{"formula": "Pt(MeCp)Me3 adsorbed on bare Ir(111)", "case": "coverage 0.98 per nm², intact", "xc": "rev-vdW-DF2", "shortest C-Ir bond length between adsorbate and surface [Å]": 2.15}